DFT results

Formula & Space group & Case & Theory & Formation energy per atom [eV atom⁻¹] \\
\hline
K$_{3}$TiF$_{6}$ & P2$_{1}$/c & - & r2SCAN+U & -3.35 \\
LiMnP & Pnma & - & r2SCAN meta-GGA & -0.73 \\
K$_{3}$La$_{3}$Sb$_{4}$ & I$\bar{4}$3d & - & r2SCAN+rVV10 & -0.67 \\
ThIn & Cmcm & - & r2SCAN meta-GGA & -0.39 \\
Ca$_{2}$P$_{2}$Se$_{6}$ & R$\bar{3}$ & - & r2SCAN+rVV10 & -1.02 \\
CsNbSe3 & P63mc & - & r2SCAN+rVV10 & -1.16 \\
CeCo2Al6 & Pmma & - & r2SCAN meta-GGA & -0.30 \\
K$_{2}$(AsF$_{6}$)F & C2/m & - & r2SCAN meta-GGA & -2.65 \\
Zn2SiS4 & Pmc21 & - & r2SCANh & -0.91 \\
NiBe$_{7}$B$_{2}$ & I4/mmm & NSP calculation & r2SCAN meta-GGA & -0.09 \\
BeIF & P2$_{1}$/c & - & HSE06+D3 & -1.94 \\
Ni$_{3}$ReO$_{6}$ & R3 & - & r2SCAN+rVV10 & -1.39 \\
CsLuF$_{4}$ & Cmme & - & r2SCAN meta-GGA & -3.90 \\
CoFeGaO$_{4}$ & Imma & - & r2SCAN+U & -1.75 \\
Lu$_{2}$PdP$_{2}$ & P6$_{3}$/mmc & - & r2SCAN meta-GGA & -1.46 \\
Ba$_{2}$MnPtO$_{6}$ & P$\bar{6}$m2 & - & r2SCAN+U & -2.16 \\
Cs3NbTe4 & Cmc21 & - & GGA-PBE & -0.85 \\
U$_{2}$VN$_{4}$ & I4/mmm & NSP calculation & r2SCAN meta-GGA & -1.42 \\
Hf$_{3}$Mo$_{2}$Ir$_{3}$ & P6$_{3}$/mcm & - & GGA-PBE & -0.58 \\
Na$_{2}$PdC$_{2}$ & P$\bar{3}$m1 & - & HSEsol & 0.02 \\
Na$_{3}$Y$_{3}$I$_{2}$Br$_{10}$ & P2/m & - & GGA-PBE & -1.73 \\
NaErO$_{2}$ & C2/c & - & GGA-PBE & -2.83 \\
lithium metathiogermanate & Cmc2$_{1}$ & - & r2SCAN+rVV10 & -1.03 \\
Nb5S8 & R3m & - & GGA-PBE & -1.14 \\